## SiBr<sub>4</sub>/Si(100)-(2×1)-Cl (one Cl bonded to each dimer atom), coverage 0.85 per nm², intact
RPBE-D3//r²SCAN+rVV10 results
remark: not checked against measurements
E<sub>ads</sub> (negative for stable adsorption): -0.31 eV

## HexSH adsorbed on amorphous SiO2 with 4.1 OH per nm², coverage 0.69 per nm², intact
rev-vdW-DF2//r²SCAN+rVV10 results
remark: the same calculation in r2SCAN+rVV10 missed its lab check; one small patch, and a learned potential made the glass; the surface is metastable, as it has a lower form
E<sub>ads</sub> (negative for stable adsorption): -0.99 eV

## H2O adsorbed on amorphous Al2O3 with 7.2 OH per nm², coverage 0.90 per nm², intact
ωB97M-V//r²SCAN+rVV10 results
remark: not checked against measurements; one small patch, and a learned potential made the glass; the surface is metastable, as it has a lower form
E<sub>ads</sub> (negative for stable adsorption): -0.94 eV